{"formula": "orthorhombic LaAl3C3", "sg": "Pnma", "xc": "r²SCAN", "theoretical band-gap energy [eV]": 0.17}